First-principles data

Ta$_2$O$_5$ (Pmm2, orthorhombic), under uniaxial strain of -1% in the [100] direction by PBE -> orientationally averaged effective hole mass (harmonic average) 1.919 mₑ, energy relative to the unstrained structure 2.273 meV/atom, uniaxial stress (+ tensile, − compressive) -5.281 GPa
orthorhombic PbBaO$_3$, under uniaxial strain of +1% in the [100] direction by PBEsol (remark: doubtful: the gap is so narrow that the bands may be inverted) -> orientationally averaged effective hole mass (harmonic average) 1.625 mₑ
Al$_4$Se$_3$S (P3m1, trigonal), in the unit cell of Ga$_4$Se$_3$S by PBE+D3(BJ) -> orientationally averaged effective hole mass (harmonic average) 0.413 mₑ
AlInO$_3$ (P6$_3$/mmc, hexagonal), (10$\bar{1}$0) in-plane biaxial strain of +2%, no out-of-plane cell relaxation by r2SCAN (remark: doubtful) -> orientationally averaged effective hole mass (harmonic average) 1.513 mₑ
SnZnO$_2$ (P4mm, tetragonal) by PBE+D3(BJ) -> orientationally averaged effective hole mass (harmonic average) 1.162 mₑ
AlGa$_2$In$_2$P$_5$ (C222, orthorhombic) by PBEsol (remark: doubtful: it relaxed to a cell whose proportions differ from the given one's by over 8%) -> orientationally averaged effective hole mass (harmonic average) 0.212 mₑ, energy difference ΔE with respect to the Imm2 ordered configuration 0.342 meV/atom
sinoite (Si$_2$N$_2$O), (010) in-plane biaxial strain of -4.5%, no out-of-plane cell relaxation by PBEsol -> orientationally averaged effective hole mass (harmonic average) 1.614 mₑ, energy relative to the unstrained structure 50.09 meV/atom, mean in-plane stress (negative in compression) -14.92 GPa
SnPtS2Se2, sheet, -1.2% biaxial strain in its plane by PBE -> orientationally averaged effective hole mass (harmonic average) 0.398 mₑ, energy relative to the unstrained structure 3.542 meV/atom, average in-plane stress (tensile positive) -1.121 N/m
NbScMg$_2$O$_6$ (P4/mmm, tetragonal) by GLLB-SC (remark: doubtful) -> orientationally averaged effective hole mass (harmonic average) 1.733 mₑ
GaB2N3 (Fmm2) by rVV10 -> orientationally averaged effective hole mass (harmonic average) 1.135 mₑ
Ti$_3$HfO$_8$ (Cm, monoclinic) by PBE -> orientationally averaged effective hole mass (harmonic average) 1.463 mₑ
GaInScN$_3$ (P3m1, trigonal), (10$\bar{1}$0) in-plane biaxial strain of -2.4%, no out-of-plane cell relaxation by WC (remark: doubtful) -> orientationally averaged effective hole mass (harmonic average) 0.660 mₑ